DFT results

When [Sc(NO3)(OH)(H2O)4]+ in water (distorted pentagonal bipyramidal, singlet, ligand bound by 2 O; ligand, in any protonation state: nitrate) is calculated with ωB97M-V/SMD//B3LYP-D4 with no outer waters, the Sc–ligand Wiberg bond order (O donor) is 0.28, the Sc–OH Wiberg bond index is 0.90, the smallest Sc–O(water) Wiberg bond index (WBI) is 0.28 and the largest Sc–O(water) Wiberg bond index is 0.33.